Simulation summary

Task: estimate the r2SCAN+rVV10 result for the band of the Si-O stretch of OH bonded to Si (mixed with the bend of OH bonded to Si; motion of the slab's own bonds; the higher in wavenumber of 2 such; 2 modes per cell) at the reacting site after the step O-Ru(C5H5)* + H2O + H2O → O-Ru(OH)* + CpH + H2O (earlier: RuCp2 binds at O-H and loses Cp as CpH) on SiO2(101) (α-cristobalite, 4.9 single silanols/nm²) (slab model with a cell area of 1.6 nm²) (remark: such values missed their lab check in r2SCAN+rVV10; the product may have lower forms).
Answer: harmonic wavenumber of the band's lowest mode 943 cm-1 and harmonic wavenumber of the band's highest mode 958 cm-1

Q: What does r2SCAN+rVV10 give for the band of the Si-H stretch of SiH bonded to three Si (2 modes per cell) beside the reacting site before the step SiH3Cl(g) → SiH3* + Cl* (at two bonded surface atoms (bare Si and bare Si)) on (110)-oriented silicon with hydrogen surface termination outside the reaction site (slab model with a cell area of 1.3 nm²)?
A: The harmonic wavenumber of the band's lowest mode is 2140 cm-1 and the harmonic wavenumber of the band's highest mode is 2155 cm-1.